Simulation summary

r2SCAN meta-GGA run on SiClF2 [P-1] finished: ΔEf = -2.53 eV per atom
r2SCAN+rVV10 run on ordered Cs2Te0.5S2.5 [P1] finished: pressure coefficient of the mean refractive index = 82.86 10⁻³ per GPa, largest stress-optical coefficient = 77.7 per TPa, maximum acousto-optic figure of merit M2 for longitudinal waves = 261.35 10⁻¹⁵ s³/kg, maximum Brillouin figure of merit n⁷p²/(ρv) = 2754.7 10⁻⁹ m² s/kg